Calculated properties

r2SCAN+rVV10, for the best-conducting or the mean polarisation run on Ta9As (space group P4/nmm) (remark: above a zero of ε1 at 1.97 eV that is too damped to count) finished: lowest plasmon energy (best-conducting or mean polarization) = 21.91 eV
r2SCAN, for the best-conducting or the mean polarisation run on TaTi3Mg8CO7N4 (space group #156) finished: lowest plasmon energy (best-conducting or mean polarization) = 1.83 eV
r2SCAN, for the best-conducting or the mean polarisation run on Zr2Sc4SiS5 (space group #12) (remark: above a zero of ε1 at 2.21 eV that is too damped to count) finished: lowest plasmon energy (best-conducting or mean polarization) = 19.32 eV
r2SCAN, for the best-conducting or the mean polarisation run on OsO2 (space group #136) finished: lowest plasmon energy (best-conducting or mean polarization) = 2.60 eV